First-principles data

[PET-OMat-S (machine-learned potential)] W3MoSe8 (P-6m2) (remark: doubtful: it includes the strain energy of another functional's geometry): enthalpy of formation = -0.57 eV/atom